Simulation summary

At the PBEsol level, a (101) slab of tetragonal Ta5WRu4 [P4/mmm] (film 9.4 angstroms in thickness) shows a density of states within about 0.2 eV of the Fermi level of 0.769 states/eV per atom. At the r²SCAN level, tetragonal TiTaCo2 [P4/mmm] shows a density of states within about 0.2 eV of the Fermi level of 0.649 states/eV per atom and a mean Fermi velocity of 3.168 10⁵ m/s. According to r²SCAN, the (100) surface of MnPd10 [C2/m] (13.4 Å film) has a density of states within about 0.2 eV of the Fermi level of 1.049 states/eV per atom, a spin polarisation near the Fermi level of -35.79 % and a largest spin moment on one atom of 4.241 μB. At the rev-vdW-DF2 level, a (11-20) slab of hexagonal Hf4C2AsTe [P-6m2] (film 3.4 angstroms in thickness) shows a density of states within about 0.2 eV of the Fermi level of 0.583 states/eV per atom. According to r²SCAN, a (001) slab of monoclinic VMo2 [C2/m] (film 13.1 angstroms in thickness) has a density of states within about 0.2 eV of the Fermi level of 0.670 states/eV per atom. According to HSE06, tetragonal Rb3O4F [I4/mmm] has a density of states within about 0.2 eV of the Fermi level of 1.110 states/eV per atom. At the HISS level, a (100) slab of orthorhombic Ba6Au2Al [Fmmm] (film 5.7 angstroms in thickness) shows a density of states within about 0.2 eV of the Fermi level of 0.955 states/eV per atom. At the r²SCAN level, the (11-20) surface of Co2NiAl [R3m] (5.1 Å film) shows a density of states within about 0.2 eV of the Fermi level of 0.772 states/eV per atom, a spin polarisation near the Fermi level of -48.35 % and a largest spin moment on one atom of 2.112 μB.